Calculated properties

Zn5CdS5Se (space group P2, monoclinic) was studied in DFT-HSE06, where its ΔHf equals -0.92 eV per atom.
Within MACE-MPA-0 (machine-learned potential), BaCuSe2 (space group P4/nmm, tetragonal) is found to have a ΔHf of -1.11 eV per atom.